HgBe₇Te₈ (mercury beryllium telluride) in Pm, monoclinic was studied in G0W0 with spin-orbit coupling, where its calculated band gap equals 1.8 eV.